Computed values

DFT-r2SCAN run on Rh2Ir3Pt2 (space group Cmmm) finished: lightness (L*) = 91, a* = 0.00, CIELAB b* = 1, CIE 1976 a,b chroma = 1
DFT-r2SCAN run on NiPd3Ga (space group C2/m) finished: magnetic moment = 0.22 μB/atom
r2SCAN+rVV10 run on PtNi2Se6 (space group C2/m) finished: EFG tensor eigenvalue Vzz for Ni = 0.57 ×10²¹ V/m², η of the EFG at Ni = 0.98, magnitude of CQ(Ni) = 2.22 MHz, highest nuclear quadrupole resonance frequency of nickel = 1.28 MHz
DFT-r2SCAN run on RuIn2BiO8 (space group Cmmm) finished: elastic stiffness C11 = 377 GPa, elastic stiffness C12 = 30.3 GPa, elastic stiffness C13 = 133 GPa, elastic stiffness C22 = 282 GPa, elastic stiffness C23 = 123 GPa, elastic stiffness C33 = 374 GPa
r2SCAN+U+rVV10 shifted to the HSE06 gap run on O1-CoO2 (space group P-3m1) finished: n(E ⊥ c) at 589 nm = 3.46, nc(589 nm) = 2.60
DFT-r2SCAN run on NaAcRuH6 (space group P3m1) finished: energy separation ΔE to the next valence band = 0.48 eV
DFT-r2SCAN run on LiCs2H3 (space group Cmcm) finished: hole effective mass along c = 2.9 m_0, hole effective mass along the a axis = 3.0 m_0, b-axis hole mass mh,b = 5.5 m_0
r2SCAN shifted to the HSE06 gap run on KRbTeO3 (space group P-3) finished: n(E ⊥ c) at 589 nm = 1.78, nc(589 nm) = 1.68
DFT-r2SCAN run on Mg3Pd4Si (space group I4/mmm) finished: dNN(Mg–Pd) = 2.62 Å, dNN(Pd–Si) = 2.62 Å
DFT-r2SCAN run on Ti6NiGa2 (space group P-62m) finished: mean net atomic charge of Ti from Bader analysis = 0.94 e, mean net atomic charge of Ni from Bader analysis = -2.21 e, mean net atomic charge of Ga from Bader analysis = -1.71 e
r2SCAN + spin-orbit coupling run on Ba6As3P (space group P21/c) finished: spin-orbit-induced spin splitting in the valence band = 0.00 meV, valence-band spin-splitting strength αv = 0.00 eV Å, conduction-band spin splitting Δc = 0.00 meV, conduction-band spin-splitting coefficient α = 0.00 eV Å
r2SCAN+rVV10 run on TlCs6Sb3 (space group P21/m) finished: dNN(Tl–Sb) = 2.81 Å, dNN(Cs–Sb) = 3.73 Å, shortest Cs–Cs distance = 3.76 Å
DFT-r2SCAN run on AlPtTi2 (space group F-43m) finished: magnetic moment = 0.75 μB/atom
r2SCAN+U run on beta-NiB4O7 finished: elastic stiffness C44 = 166 GPa, elastic stiffness C55 = 159 GPa, elastic stiffness C66 = 125 GPa
r2SCAN+U run on double perovskite TiCoLa2O6 finished: conduction-band density-of-states effective mass = 12 m_0, effective DOS Nc (T = 300 K) = 1e+21 cm^-3, gap to the next-higher conduction band in the same spin channel = 0.00 eV, mh* = 7.6 m_0, valence band DOS mass = 11 m_0, effective DOS Nv (T = 300 K) = 9.5e+20 cm^-3
r2SCAN+rVV10 run on antimony selenoiodide (SbSeI) (space group Pnma) finished: bulk/shear modulus ratio = 1.90, compressional wave velocity = 2.51 km/s, transverse sound velocity = 1.39 km/s, average speed of sound = 1.55 km/s, Debye temperature (ΘD) = 146 K, minimum lattice thermal conductivity = 0.29 W m⁻¹ K⁻¹